H<sub>2</sub>O<sub>2</sub> adsorbate on the (101) surface of α-cristobalite SiO<sub>2</sub> bearing 2.4 Me3SiO– and 2.4 OH groups per nm², associative (non-dissociative) adsorption at 0.61 nm⁻² by ωB97M-V//r2SCAN+rVV10 (remark: not checked against measurements; one of several forms of this termination; at best metastable, as a reacted form is lower in r2SCAN+rVV10) -> adsorption energy E<sub>ads</sub> (negative = exothermic) -0.77 eV
hexafluorobutadiene adsorbed on Si(111), with one H on each top Si atom, associative (non-dissociative) adsorption at 0.87 nm⁻² by rev-vdW-DF2//r2SCAN+rVV10 (remark: not checked against measurements) -> adsorption energy E<sub>ads</sub> (negative = exothermic) -0.28 eV